First-principles data

According to r²SCAN, a neutral In vacancy in Zr3Co2In3 [P31m] (24-atom cell) has an average outward movement of the atoms coordinating the defect site of -0.009 Å and a maximum host-atom displacement of 0.095 Å. At the r²SCAN level, a neutral O vacancy (site 2 of 3) in NaSr2RuO6 [P21/c] (40-atom cell, from the pure elements) shows a formation energy of 0.00 eV. At the r²SCAN level, an In-on-Tl substitution (In_Tl) in Tl2Hg3Se4 (thallium mercury selenide) [C2/c] (1 in 8) shows an energy of substitution of 0.27 eV. At the HSEsol level, a PtSbSe(010) slab [Pmn21] (10.3 Å film) shows an E_vac − E_F of 4.47 eV.